| formula | space group | case | theory | remark | mean strain normal to the load axis [%] |
|---|---|---|---|---|---|
| MgCd2Hg3Se6 | P3m1 | +1% uniaxial strain along [1-100] | GGA-PBEsol | - | -0.384 |
| LuGaO3 | P6_3/mmc | -3.6% uniaxial strain along [1-100] | GGA-PBEsol | - | 1.252 |
| NiAs-type MoN | - | +1.5% uniaxial strain along [1-100] | GGA-PBE | - | -0.365 |
| AuPbO2 | P6_3/mmc | +1.6% uniaxial strain along [0001] | GGA-PBE | - | -0.857 |
| IrPtCo2Cu2 | P3m1 | +0.5% uniaxial strain along [0001] | GGA-PBEsol | - | -0.099 |
| NaAgO | I4/mmm | +1% uniaxial strain along [001] | GGA-PBE | - | -0.174 |
| MnVC2 | P-6m2 | -1% uniaxial strain along [0001] | GGA-PBEsol | - | 0.276 |
| Mg14AgSb | P-6m2 | -1% uniaxial strain along [0001] | r2SCAN meta-GGA | - | 0.197 |
| tetragonal BaTiO3 | - | -1.2% uniaxial strain along [001] | GGA-PBE | - | 0.257 |
| Zn3In2S6 | P3m1 | +2.25% uniaxial strain along [1-100] | r²SCAN+D3(BJ) | - | -0.696 |
| ordered Sn0.75Ge0.25Te | R3m | -2.4% uniaxial strain along [11-20] | GGA-PBEsol | - | 0.811 |
| Ta2N | P-31m | +2.4% uniaxial strain along [0001] | GGA-PBE | - | -0.744 |
| Sc2InN3 | P4/mmm | +1.5% uniaxial strain along [001] | GGA-PBEsol | - | -0.358 |
| LaAlGe | I4_1md | +0.75% uniaxial strain along [110] | GGA-PBE | - | -0.108 |
| SrLaFe2O6 | P4/mmm | -1% uniaxial strain along [001] | GGA-PBEsol | - | 0.296 |
| Ga4N2PAs | P3m1 | +0.75% uniaxial strain along [0001] | GGA-PBE | - | -0.175 |
| HfZr2TiO8 | P-42m | +0.75% uniaxial strain along [001] | GGA-PBEsol | - | -0.201 |
| In4AlP5 | R3m | -2% uniaxial strain along [0001] | GGA-PBEsol | - | 0.486 |
| famatinite-type Cu3AsSe4 | - | -1.5% uniaxial strain along [001] | GGA-PBEsol | - | 0.594 |
| InScGaAlO6 | R3 | +0.75% uniaxial strain along [0001] | GGA-PBEsol | - | -0.178 |
| BaCuF4 | Cmc2_1 | +2% uniaxial strain along [100] | GGA-PBEsol | doubtful | -0.808 |
| Pb3ZrTi2O9 | P4mm | +1.6% uniaxial strain along [001] | GGA-PBE | - | -0.321 |
| Ga2NP | P3m1 | +2.4% uniaxial strain along [0001] | r2SCAN meta-GGA | - | -0.458 |
| HfZrTiN3 | P3m1 | +2% uniaxial strain along [0001] | GGA-PBEsol | - | -0.590 |
| Cd5S2Se2Te | I-4m2 | -3% uniaxial strain along [001] | GGA-PBEsol | - | 1.239 |
| LiZnP | F-43m | +0.5% uniaxial strain along [001] | GGA-PBEsol | doubtful | -0.114 |
| InGaAl2P4 | R3m | -1.5% uniaxial strain along [0001] | GGA-PBEsol | - | 0.340 |
| Cs2LiInCl6 | P4/mmm | +2.4% uniaxial strain along [110] | GGA-PBEsol | - | -0.733 |
| trigonal Te | P3_121 | +2% uniaxial strain along [1-100] | PBE+D3(BJ) | - | -0.529 |
| Ga3AsSb2 | I-4m2 | +2.4% uniaxial strain along [001] | GGA-PBEsol | - | -0.720 |
| La3FeAl2O9 | P4/mmm | +2% uniaxial strain along [001] | GGA-PBEsol | - | -0.494 |
| wurtzite SiC | - | -2.25% uniaxial strain along [11-20] | GGA-PBEsol | - | 0.323 |